We ran HSE06 (partly with r²SCAN force constants) + T-matrix and Boltzmann transport on Gd on In's site in zinc-blende InAs (space group F-43m) (neutral, 1e20 defects/cm³) (remark: the same calculation in r2SCAN missed its lab check) and found that its average phonon-defect scattering rate at 0.5 THz due to the mass difference only is 0.0083 ns⁻¹, its average phonon-defect scattering rate at 1 THz due to the mass difference only is 0.27 ns⁻¹, its average phonon-defect scattering rate at 1.5 THz due to the mass difference only is 6.5 ns⁻¹ and its average phonon-defect scattering rate at 2 THz due to the mass difference only is 4.6 ns⁻¹.

When Ni replacing Ga in zinc-blende gallium monoarsenide (in its lowest form at each charge) is calculated with HSE06 (remark: a charge isn't stable at this strain), the hydrostatic strain-induced shift in formation energy for charge state q = -2 at ΔV/V = +1.5%, with EF at the valence band maximum is 22 meV, the change in defect formation energy at +2% biaxial strain in the (001) plane, most favorable orientation, charge state -2, Fermi level at the VBM is -281 meV and the E_form(ε = +1%) − E_form(ε = 0), uniaxial σ ∥ [110], q = -2, EF = EV, lowest-energy orientation is -70 meV.